First-principles data

1. diffusion of the pair of substitutional In and a vacancy on Al sites along the Σ5 (210)[001] symmetric tilt grain boundary in L12 Al3Sc: r2SCAN meta-GGA (remark: not checked against measurements) defect segregation energy with respect to bulk Al$_3$Sc (negative = bound) -1.28 eV